First-principles data

[DFT (PBE)] Mg₂ScTa (Pmm2, orthorhombic), Nb atom occupying a Ta lattice site, dopant: Nb, 12.5%: density of electronic states g(E) within roughly 0.4 eV on either side of the Fermi level = 0.912 states/eV per atom
[rVV10] ordered W₀.₅Mo₀.₅S₁.₅Se₀.₅ (P3m1, trigonal), Sb atom occupying a Mo lattice site, 1 out of 4 (remark: doubtful): net spin magnetic moment per cell = 0.996 μB
[DFT (PBE)] Mg₁₄ZnGa (Amm2, orthorhombic), Cu atom occupying a Mg lattice site (site 7 of 7), 1 out of 28 (remark: doubtful): substitution energy = 0.04 eV
[DFT (PBEsol)] diamond (C), (110) surface plane, 15.1 Å layer with hydrogen surface passivation: E_surf with the bulk solid and H₂ molecules as reference states = -0.797 J/m²